Calculated properties

Formula	Space group	Case	Method	Remark	Result	measured
ordered Zr0.25Ti0.75O2	P2	at 10 GPa	GFN1-xTB (tight binding)	doubtful: it relaxed to a cell whose proportions differ from the given one's by over 8%	lowest ω_opt(Γ) (< 0 if imaginary) 136.7 cm-1	-
NaBiS2	R-3m	-1.5% biaxial strain in the (0001) plane	DFT (PBE)	-	lowest ω_opt(Γ) (< 0 if imaginary) 88.48 cm-1	-
PtNi3Ge4	Cmmm	-	DFT (PBEsol)	-	lowest ω_opt(Γ) (< 0 if imaginary) -60.92 cm-1	-
antifluorite Mg2Ge	Fm-3m	-	PET-OMAD-S (machine-learned potential)	-	lowest ω_opt(Γ) (< 0 if imaginary) 209.7 cm-1	-
LaYGa2O6	P-3m1	-	SevenNet-0 (machine-learned potential)	-	lowest ω_opt(Γ) (< 0 if imaginary) 88.68 cm-1	-
SrAg4Bi2	R-3m	-	revPBE	-	lowest ω_opt(Γ) (< 0 if imaginary) 33.36 cm-1	-
Ta4VC5	R-3m	-	PET-OMAD-S (machine-learned potential)	-	lowest ω_opt(Γ) (< 0 if imaginary) 81.72 cm-1	-
AuTa	P4/mmm	on the lattice of AuCu	DFT (PBEsol)	-	lowest ω_opt(Γ) (< 0 if imaginary) 174.6 cm-1	-
Ga4AsBi3	Amm2	on the lattice of Ga4AsSb3	SevenNet-l3i5 (machine-learned potential)	-	lowest ω_opt(Γ) (< 0 if imaginary) 11.99 cm-1	-
CdZnGe2O6	R3	-	DFT (PBEsol)	-	lowest ω_opt(Γ) (< 0 if imaginary) 109.3 cm-1; average high-frequency dielectric constant 4.562; orientationally averaged refractive index in the long-wavelength limit 2.136; extraordinary minus ordinary refractive index -0.026	-
matlockite-type BaFI	P4/nmm	-	DFT (PBEsol)	-	lowest ω_opt(Γ) (< 0 if imaginary) 65.97 cm-1; average high-frequency dielectric constant 3.903; orientationally averaged refractive index in the long-wavelength limit 1.976; extraordinary minus ordinary refractive index -0.048	-
Cd2HgS2Se	P3m1	+1.6% biaxial strain in the (0001) plane	Stillinger-Weber (force field)	-	lowest ω_opt(Γ) (< 0 if imaginary) 54.61 cm-1	-
CuCo2InO4	C2/m	-	PET-OMat-S (machine-learned potential)	-	lowest ω_opt(Γ) (< 0 if imaginary) 20.91 cm-1	-
AlCl3	C2/m	+0.5% uniaxial strain along [010]	PBE+D3(BJ)	-	lowest ω_opt(Γ) (< 0 if imaginary) 113.7 cm-1; average high-frequency dielectric constant 3.102; orientationally averaged refractive index in the long-wavelength limit 1.761	unstrained AlCl3 (C2/m): refractive index = 1.56 (at 589 nm)
Ca3Ag3P2Sb	P-6	-	PET-OMat-S (machine-learned potential)	-	lowest ω_opt(Γ) (< 0 if imaginary) 58.86 cm-1	-
In3GaNSb3	Pmm2	-	PET-OMAD-S (machine-learned potential)	-	lowest ω_opt(Γ) (< 0 if imaginary) 32.82 cm-1	-